Calculated properties

[DFT-HSE06] CaLaThB₃N₆ [P1̄]: calculated Eg (direct) = 3.05 eV
[DFT-r2SCAN] Mg₅SiSb₂ [I4̄m2]: V/N = 26.2 Å³/atom
[DFT-HSE06] boric oxide (B₂O₃) [I2₁3]: calculated Eg = 8.48 eV [experimental value: B2O3 (phase not stated): band gap = 9.0 eV]
[DFT-r2SCAN] LaVMn₂ [P3]: V/N = 20.6 Å³/atom
[r2SCAN+rVV10] Ba₃Mn₄Zn₃As₄Te₄ [I4̄m2]: V/N = 26.2 Å³/atom
[r2SCAN+U] CuMnGaO₃ [P3m1]: calculated density = 5.64 g/cm3, ΔE vs. competing phases = 104 meV atom⁻¹
[DFT-HSE06] BaMg₂Sb₂ [P3̄m1]: calculated Eg (direct) = 2.11 eV
[DFT-r2SCAN] Co9Si4B2 [I-42m], (110) surface: specific surface energy = 2.41 J/m^2
[DFT-r2SCAN] KOsBeH₇ [C2]: calculated Eg = 3.30 eV
[DFT-r2SCAN] TaGe₉ [I4̄]: V/N = 23.7 Å³/atom
[DD-RSH-CAM with spin-orbit coupling] lanthanum trifluoride (LaF₃) [P6₃/mmc]: calculated DD-RSH-CAM Eg(min. direct) − Eg(fundamental) = 0.24 eV
[DFT-r2SCAN] Au₂TiSi [Pmmm]: V/N = 16.4 Å³/atom
[DFT-r2SCAN] NiBe₂ [I4/mmm]: rigidity modulus = 125 GPa, Young modulus = 301 GPa
[HSE06+D3] Cu₂GeO₄ [I4₁/a]: magnetization M = 0.00 μB/atom
[DFT-r2SCAN] Ni4GaAl2 [I4/mmm], (001) surface, no spin: specific surface energy = 1.93 J/m^2
[HSEsol] K₃SmSb₂ [I4̄2d]: V/N = 40.2 Å³/atom